Within r2SCAN+rVV10//rev-vdW-DF2, ScBr2* + H* → ScBr* + HBr* on ScSi(010) (axes c < a < b) with mixed Sc/Si termination (remark: this method puts whole depositions too far uphill) is found to have a reaction energy with each species adsorbed separately of 3.58 eV. The etch step (*O)SiF3 + HF(g) + NH3(g) → *OH + NH3(g) + SiF4(g) (HF breaking the last Si-O back bond, with NH3 as the proton's relay; once the site has reacted with 2 HF) on hydroxylated α-cristobalite SiO2(101) with 4.9 single silanols per nm² (cell area 1.63 nm²) was studied in ωB97M-V//r2SCAN+rVV10 with a CCSD(T) cluster correction (remark: not checked against measurements), where its net reaction energy including product desorption, relative to the separated reactants equals -0.09 eV, its ΔE from separated reactants to adsorbed products, prior to desorption equals -0.91 eV and its combined desorption energy of the two gas-phase products equals 0.81 eV. Within RPBE//rev-vdW-DF2, the reaction Cu(P(CH3)3)(acac)* → Cu(CH3C(O)CHC(CH2)O)(P(CH3)3)* + H* on Al/Cu-terminated θ-CuAl2(101) (acac: acetylacetonate) (remark: this method puts whole depositions too far uphill) is found to have a reaction energy with each species adsorbed separately of 0.21 eV. Within RPBE//rev-vdW-DF2, SiH3CH3(a) → CH3(a) + SiH3(a) on Si-terminated Mo3Si(110) with 3.7 adsorbed PF3 per nm² (A = 1.35 nm²) (remark: not checked against measurements; the layer rearranges into a higher form than its reference, and a lower one may exist) is found to have a reaction energy with each species adsorbed separately of 0.47 eV. Within RPBE//r2SCAN+rVV10, the etch step *RuF + *F → RuF2(g) (the Ru is an adatom, and takes F from the terrace) on RuAl(110) at a terrace F density of 4.0 per nm² (cell area 1.00 nm²) (remark: not checked against measurements; its electronic state is in doubt; r2SCAN+rVV10's magnetism here may be an artefact) is found to have a reaction energy to the adsorbed products, before desorption of 1.03 eV and an energy of reaction forming the adsorbed product, lowest-energy structure found of 0.33 eV. The reaction O-H* + (O)2GaMe* → (O)3Ga* + CH4 (later ligand exchange; following O-H* + GaMe3 → O-GaMe2* + CH4 and then O-H* + O-GaMe2* → (O)2GaMe* + CH4; the grafted Ga is bonded to three O of the surface) on hydroxylated monoclinic HfO2(001), with 7.6 bridging OH per nm² (simulation cell of area 1.06 nm²) was studied in rev-vdW-DF2//r2SCAN+rVV10 (remark: not checked against measurements), where its reaction energy to the infinitely separated products, at the most favorable site found equals 1.13 eV. Within optB88-vdW//rev-vdW-DF2, the elementary step Pt(CH2CHCH2)2* + O* → Pt(CH2CHCH2)(CH2CHCH)* + OH* on Pt(111) (remark: this method puts whole depositions too far uphill) is found to have a reaction energy with each species adsorbed separately of 0.09 eV. Within r2SCAN on r2SCAN+rVV10 geometries, the reaction Si-C + H2S → Si-SH + H-C of one molecule with one Si-C bond in H-free a-SiO_xC_y with 9 at.% C (cell composition Si42C10O64) (one 1.94 Å bond chosen for a low-energy saddle point, first shell 3 O + 1 C around the attacked Si and 4 Si around the leaving C, whose remaining bonds make angles of 106°, 110° and 114° with that bond) (remark: the same calculation in r2SCAN+rVV10 missed its lab check on reaction energies; the glass is a bond-switching model) is found to have an overall reaction energy from the free gas molecule and guest-free glass to the product (negative if downhill) of 0.01 eV.